Computed values

compound	symmetry	case	theory	remark	result
tetragonal SrY<sub>4</sub>Rh<sub>5</sub>(110) surface	P4/mmm	9.6 Å thin film	EV93	-	electron work function 2.90 eV
rhombohedral Rb<sub>2</sub>AuCl(10-10) surface	R-3m	5.4 Å thin film	mBEEF	-	ionization energy 4.74 eV
monoclinic N<sub>2</sub>H<sub>3</sub>I<sub>3</sub>	P2<sub>1</sub>/m	-	r²SCAN+D3(BJ)	-	length of lattice vector a 6.227 Å; unit-cell parameter b 7.534 Å; c-axis length 7.080 Å
trigonal Fe<sub>5</sub>Si	P-3m1	-	DFT-PBEsol	without LO-TO splitting	ω<sub>max</sub>(Γ) 350 cm⁻¹
hexagonal ZrNbW<sub>2</sub>N<sub>4</sub>(11-20) surface	P-6m2	7.3 Å thin film	DFT-r2SCAN	-	DOS within ~0.2 eV of E<sub>F</sub> 0.496 states/eV per atom
PdV<sub>2</sub>Te<sub>6</sub>	-	tungsten-on-vanadium substitution in a sheet, substitution level 1/6	DFT-HSE06	-	total magnetization of the cell 0.000 μB; max. atomic spin moment m<sub>s</sub> 0.017 μB
trigonal InGaTe(11-20) surface	P3m1	8.3 Å thin film	TM	-	DOS within ~0.2 eV of E<sub>F</sub> 0.248 states/eV per atom
trigonal AcHgO<sub>6</sub>I	P312	neutral mercury interstitial, supercell size: 27 atoms, reference: pure elements	DFT-HSE06	doubtful: it includes the strain energy of another functional's geometry	E<sub>form</sub> 2.68 eV
trigonal Ta<sub>2</sub>WMoS<sub>8</sub>	P3m1	yttrium-on-tantalum substitution (site 1 of 2), substitution level 1/6	v2-sregTM	-	DOS within ~0.4 eV of E<sub>F</sub> 0.286 states/eV per atom
Mg2Ga	P-62m	(10-10) surface, 14.0 Å film	DFT-PBEsol	-	DOS within ~0.2 eV of E<sub>F</sub> 0.396 states/eV per atom
In3TaO4	Imm2	-	SCAN	doubtful	average electron effective mass 0.45 m0
monoclinic LaZnC	C2/m	magnesium-on-zinc substitution, substitution level 1/8	DFT-HSE06	-	DOS within ~0.4 eV of E<sub>F</sub> 0.547 states/eV per atom
triclinic Cs<sub>2</sub>AlGaC<sub>4</sub>O<sub>12</sub>	P-1	-	DFT-HSE06	-	alloy formation enthalpy from the R-3 parent compounds CsAlC<sub>2</sub>O<sub>6</sub> and CsGaC<sub>2</sub>O<sub>6</sub> 0.808 meV per atom
Zn2SiO4	I-42d	Ni substituting for Zn, 1 in 8	r²SCAN+rVV10	-	substitution energy 1.76 eV
hexagonal Y<sub>6</sub>FeSn<sub>2</sub>(10-10) surface	P-62m	20.9 Å thin film	DFT-r2SCAN	doubtful: it includes the strain energy of another functional's geometry	specific surface energy 1.16 J/m2
tetragonal MgCd<sub>6</sub>ZnSe<sub>8</sub>	I-4m2	neutral interstitial oxygen atom, supercell size: 32 atoms, reference: pure elements	DFT-r2SCAN	-	E<sub>form</sub> -0.21 eV
cubic NaSrAs(110) surface	F-43m	10.1 Å thin film	DFT-HSE06	-	specific surface energy 0.54 J/m2
BaPt3	R-3m	(10-10) surface, 7.9 Å film	DFT-PBEsol	-	electron work function 4.08 eV
InGa3As4	Pm-3m	-	DFT-r2SCAN	-	formation energy from the elements -0.03 eV per atom
rhombohedral RuIr<sub>4</sub>	R-3m	-	DFT-PBEsol	-	C<sub>33</sub> 754.1 GPa; C<sub>44</sub> 220.7 GPa; Voigt-Reuss-Hill Poisson ratio ν<sub>VRH</sub> 0.235; speed of sound (longitudinal, polycrystalline) 5.831 km s⁻¹; transverse acoustic velocity v<sub>T</sub> in polycrystalline form 3.430 km s⁻¹; θ<sub>D</sub> from elastic constants 470.6 K
tetragonal RuNi<sub>3</sub>Al<sub>4</sub>(110) surface	P4/mmm	8.3 Å thin film	DFT-HSE06	-	computed VBM–CBM gap 0.00 eV
tetragonal V<sub>2</sub>Sn(110) surface	I4/mmm	6.9 Å thin film	DFT (LDA)	-	electron work function 4.50 eV
Nb4VGa3	I4/mcm	(101) surface, 4.4 Å film	BEEF-vdW	doubtful: it includes the strain energy of another functional's geometry	specific surface energy 2.02 J/m2
tetragonal Co<sub>3</sub>PdNi<sub>2</sub>(101) surface	P4/mmm	7.3 Å thin film	DFT-HSE06	-	electron work function 4.29 eV